DFT results

Task: estimate the LAK on r²SCAN geometries result for a Ga atom (neighbours O at 1.85, 1.86, 2.02 and 2.09 Å; H at 1.72 Å; nearest metal Zn at 2.91 Å; 1.72 Å from the defect) at interstitial H (charge -1; as H on metal; nearest metals Ga at 1.7 Å, Zn at 1.7 Å, Zn at 3.4 Å, In at 3.6 Å and Zn at 3.6 Å) in reduced-density amorphous InGaZnO<sub>4</sub> (ρ = 4.75 g cm⁻³) (remark: such values missed their lab check; a learned potential made the glass; usually not the lowest form at this charge).
Answer: gallium-71 quadrupolar coupling C_Q -29.4 MHz and EFG asymmetry parameter η 0.25

Q: What does LAK on r²SCAN geometries give for a Ga atom (neighbours O at 1.81, 1.83 and 1.91 Å; H at 1.59 Å; nearest metal Zn at 2.87 Å; 1.59 Å from the defect) at an O vacancy holding one H (charge +1; as H on metal; the missing O was bonded to 2 Ga and 1 Zn; nearest metals Ga at 1.7 Å, Zn at 1.8 Å, Ga at 3.0 Å, Zn at 3.5 Å and Zn at 3.5 Å) in amorphous Ga-Zn oxide (Ga:Zn = 1:5) (remark: such values missed their lab check; a learned potential made the glass; includes a lasting rearrangement of the glass)?
A: The gallium-71 quadrupolar coupling C_Q is 19.2 MHz and the EFG asymmetry parameter η is 0.29.

Q: What does LAK on r²SCAN geometries give for a Ga atom (bonded to 5 O; 2.96 Å from the defect) at an O vacancy (charge +2; the missing O was bonded to 3 Ga; nearest metals Ga at 2.4 Å, Ga at 2.4 Å, Ga at 3.0 Å, Ga at 3.2 Å and Ga at 3.5 Å) in amorphous Ga<sub>2</sub>O<sub>3</sub> (remark: such values missed their lab check; a learned potential made the glass; includes a lasting rearrangement of the glass)?
A: The gallium-71 quadrupolar coupling C_Q is 37.9 MHz.

Task: estimate the r²SCAN result for a Ga atom (bonded to 5 O; 3.71 Å from the defect) at an O vacancy (charge +2; the missing O was bonded to 2 Ga and 1 Zn; nearest metals Ga at 2.0 Å, Zn at 2.4 Å, Ga at 2.9 Å, Ga at 3.0 Å and Ga at 3.1 Å) in amorphous gallium-zinc oxide (5:1 Ga:Zn) (remark: such values missed their lab check; a learned potential made the glass; includes a lasting rearrangement of the glass).
Answer: gallium-71 quadrupolar coupling C_Q -10.7 MHz and EFG asymmetry parameter η 0.61

Q: What does r²SCAN with semicore states give for a Ga atom (bonded to 4 O at 1.83 to 1.91 Å) in amorphous In-Ga-Zn oxide (In:Ga:Zn = 3:1:2) (defect-free, quenched sample 5) (remark: such values missed their lab check; a learned potential made the glass)?
A: The gallium-71 quadrupolar coupling C_Q is -14.6 MHz.

Task: estimate the r²SCAN result for a Ga atom (bonded to 4 O; 3.95 Å from the defect) at interstitial H (charge -1; as H on metal; nearest metals Ga at 1.6 Å, Zn at 1.8 Å, Ga at 3.0 Å, Ga at 3.3 Å and Zn at 3.4 Å) in non-crystalline In–Ga–Zn oxide with [In]:[Ga]:[Zn] = 1:3:2 (remark: such values missed their lab check; a learned potential made the glass; usually not the lowest form at this charge).
Answer: gallium-71 quadrupolar coupling C_Q -12.2 MHz and EFG asymmetry parameter η 0.42

Q: What does LAK on r²SCAN geometries give for a Ga atom (bonded to 4 O; 3.47 Å from the defect) at an O vacancy (charge +2; the missing O was bonded to 2 In and 1 Ga; nearest metals In at 2.2 Å, In at 2.2 Å, Ga at 2.3 Å, Ga at 3.5 Å and Ga at 3.5 Å) in amorphous indium-gallium oxide (1:1 In:Ga) (remark: such values missed their lab check; a learned potential made the glass)?
A: The gallium-71 quadrupolar coupling C_Q is 10.2 MHz.

Task: estimate the LAK on r²SCAN geometries result for a Ga atom (bonded to 5 O; 3.41 Å from the defect) at interstitial H (charge -1; as H on metal; nearest metals Zn at 1.7 Å, In at 1.9 Å, In at 3.0 Å, In at 3.3 Å and Ga at 3.4 Å) in non-crystalline In–Ga–Zn oxide with [In]:[Ga]:[Zn] = 3:1:1 (remark: such values missed their lab check; a learned potential made the glass; usually not the lowest form at this charge; the sign means little, as η is near 1).
Answer: gallium-71 quadrupolar coupling C_Q -14.0 MHz

Q: What does LAK on r²SCAN geometries give for a Ga atom (bonded to 4 O; 3.84 Å from the defect) at an O vacancy (charge 0; the missing O was bonded to 1 Ga and 3 Zn; nearest metals Zn at 1.5 Å, Ga at 1.5 Å, Zn at 2.0 Å, Zn at 2.3 Å and Zn at 3.4 Å) in non-crystalline In–Ga–Zn oxide with [In]:[Ga]:[Zn] = 1:3:6 (remark: such values missed their lab check; a learned potential made the glass)?
A: The gallium-71 quadrupolar coupling C_Q is 9.9 MHz.